First-principles data

We ran r2SCAN+U on MgFeScO$_{4}$ (#91) and found that its energy of formation is -2.86 eV per atom.
We ran PBEsol on the (111) surface of Ti3O4F (Cmcm) and found that its work function is 4.14 eV.
When Pa$_{3}$Ir$_{3}$Sb$_{4}$ (#220) is calculated with r2SCAN, the density is 13.00 g/cm³, the energy above competing phases is -168 meV/atom and the cohesive energy is 5.97 eV/atom.
We ran r2SCAN on La$_{2}$O$_{2}$Te (#139) and found that its shear modulus is 36 GPa and its Young's modulus is 92 GPa.
When Mg$_{2}$Zr$_{3}$N$_{5}$ (#12) is calculated with r2SCAN+rVV10, the volume is 11.5 Å³ per atom.
When BiB$_{2}$S$_{4}$ (#126) is calculated with r2SCAN, the static permittivity is 14.8.
When ScZrN2 (R-3m) is calculated with r2SCAN+rVV10, the width of the clear window above the lowest plasmon is 0.37 eV, the width of the hyperbolic range of photon energy is 0.00 eV, the chroma C* is 75, the lightness L* is 79, the redness a* is 18 and the yellowness b* is 72.
We ran r2SCAN on SrLaAlTiO$_{6}$ (#216) and found that its energy of formation is -3.52 eV per atom.